Computed values

Formula & Case & Functional & Remark & Percentage of sites whose stable charge state is +1 [%] & Percentage of sites whose stable charge state is -1 [%] \\
\hline
substitutional hydrogen on an oxygen site (H_O) in amorphous InGaZnO$_{4}$ & no. of sampled sites that can trap electrons: 47, Fermi level position: CBM & HISS & a learned potential made the glass; not checked against measurements & 98 & 2 \\